First-principles data

Crystal; Case; Theory; Remark; Result
Si(100)-(2×1), with one H on each dimer atom; reaction Si-H* + HfCp(NMe2)3 → Si-Hf(C5H5)(NMe2)2* + HNMe2 (ligand exchange on a hydrogen-ended surface), 1.18 nm² cell; r²SCAN+rVV10; not checked against measurements; "adsorption energy before reaction (negative if bound) -0.66 eV; reaction energy (from the separated reactants to the separated products) -0.13 eV; reaction energy (from the separated reactants to the separated products, at the best site found) -0.18 eV; reaction energy (from the separated reactants to the adsorbed products, before desorption) -0.53 eV; desorption energy of the gaseous product 0.40 eV"
amorphous SiO2 with 4.1 OH per nm²; reaction OH* + aniline → NHPh* + H2O (surface group's replacement), 1.45 nm² cell; ωB97M-V//r²SCAN+rVV10; "not checked against measurements; one patch of a glass that a learned potential made"; "adsorption energy before reaction (negative if bound) -1.17 eV; reaction energy (from the separated reactants to the separated products) 0.30 eV; reaction energy (from the separated reactants to the separated products, at the best site found) 0.08 eV; reaction energy (from the separated reactants to the adsorbed products, before desorption) -0.12 eV; desorption energy of the gaseous product 0.43 eV"
Si0.5Ge0.5(100)-(2×1), with one H on each dimer atom; etch step (*Ge)2(*SiH)Ge(OH) + H2O(g) → (*Ge)(*SiH)Ge(OH)2 + *GeH (H2O breaking the Ge-Ge back bond), 1.22 nm² cell; rev-vdW-DF2//r²SCAN+rVV10; "not checked against measurements; one random arrangement of the alloy"; "adsorption energy before reaction (negative if bound) -0.44 eV; reaction energy (from the separated reactants to the product) 0.37 eV"
amorphous HfO₂ with an areal OH density of 6.7 groups/nm²; reaction O-H* + AlMe2(OiPr) → O-AlMe(OiPr)* + CH4 (first ligand exchange), slab model with a 1.19 nm² lateral cell; ωB97M-V//r²SCAN+rVV10; "not checked against measurements; one patch of a glass that a learned potential made"; "adsorption energy before reaction (negative if bound) -2.59 eV; reaction energy (from the separated reactants to the separated products) -3.21 eV; reaction energy (from the separated reactants to the separated products, at the best site found) -3.90 eV; reaction energy (from the separated reactants to the adsorbed products, before desorption) -3.55 eV; desorption energy of the gaseous product 0.34 eV"
β-Si₃N₄(0001) with respective NH₂ and NH surface densities of 6.0 and 6.0 nm⁻²; reaction N-H* + SiH2(NHtBu)2 → N-SiH(NHtBu)2* + H2 (first ligand exchange), simulation box cross-sectional area: 1.50 nm2; rev-vdW-DF2//r²SCAN+rVV10; not checked against measurements; "adsorption energy before reaction (negative if bound) -0.56 eV; reaction energy (from the separated reactants to the separated products) -1.02 eV; reaction energy (from the separated reactants to the adsorbed products, before desorption) -1.09 eV; desorption energy of the gaseous product 0.08 eV"
clean Ge(001)-2x1 with its in-plane lattice constant changed by −3.0%; reaction BH3(g) → BH2* + H* (dissociative adsorption) at the two atoms of one dimer (bare Ge and bare Ge), slab model with a 2.41 nm² lateral cell; rev-vdW-DF2//r²SCAN+rVV10; not checked against measurements; adsorption energy before reaction (negative if bound) -1.16 eV